DFT results

Within GGA-PBE, a (100) slab of WPt<sub>3</sub> (I4/mmm, #139) (film 7.8 angstroms in thickness) is found to have a surface energy per unit area of 2.22 J m⁻².

Within PET-MAD-S 1.6 (machine-learned potential), a (11-20) slab of Sn<sub>2</sub>CGe (P3m1, #156) (film 3.9 angstroms in thickness) is found to have a surface energy per unit area of 0.46 J m⁻².

A (001) slab of MnP-type chromium phosphide (film 5.9 angstroms in thickness) was studied in GGA-PBEsol (remark: doubtful), where its surface energy per unit area equals 2.66 J m⁻².

Within GGA-PBE, the (11-20) surface of In2AsSb (P3m1) (4.5 Å film) is found to have a surface energy per unit area of 0.28 J m⁻².

A (010) slab of Ag<sub>2</sub>ZnSnO<sub>4</sub> (C2/m, #12) (film 8.0 angstroms in thickness) was studied in GGA-PBE, where its surface energy per unit area equals 0.83 J m⁻².

Within GGA-PBE, a (010) slab of Ti<sub>2</sub>HfCN<sub>2</sub> (Imm2, #44) (film 4.3 angstroms in thickness) (remark: doubtful: it includes the strain energy of another functional's geometry) is found to have a surface energy per unit area of 1.48 J m⁻².

Within r²SCAN, a (110) slab of RuNiAl<sub>2</sub> (P4/mmm, #123) (film 4.2 angstroms in thickness) is found to have a surface energy per unit area of 2.26 J m⁻².

Within GGA-PBE, a (11-20) slab of ordered Cd<sub>0.5</sub>Zn<sub>0.5</sub>Te (R3m, #160) (film 4.5 angstroms in thickness) is found to have a surface energy per unit area of 0.16 J m⁻².

The (110) surface of Ni (Fm-3m) (14.7 Å film) was studied in revPBE (remark: doubtful: it includes the strain energy of another functional's geometry), where its surface energy per unit area equals 2.48 J m⁻². Experimentally, Ni (Fm-3m) has a mean surface energy of 1.82 J/m².

Within PET-MAD-S 1.6 (machine-learned potential), the (010) surface of GaAlSb2 (Cm) (6.6 Å film) is found to have a surface energy per unit area of 0.63 J m⁻².

A (110) slab of fluorite-type nickel disilicide (film 9.6 angstroms in thickness) was studied in revPBE (remark: doubtful: it includes the strain energy of another functional's geometry), where its surface energy per unit area equals 1.10 J m⁻².

Within GGA-PBE, the (110) surface of Ti2MoAl (Fm-3m) (4.4 Å film) (remark: doubtful: it includes the strain energy of another functional's geometry) is found to have a surface energy per unit area of 2.09 J m⁻².